Q: What does r²SCAN give for one added atom of tin in orthorhombic titanium disilicide (space group Cmcm) (having taken the site of one Si, which it pushed off)?
A: The μ(Sn) is 0 μB, the relaxation volume is 30.4 Å^3, the closest Sn-Si contact is 2.57 Å and the closest Sn-Ti contact is 2.67 Å.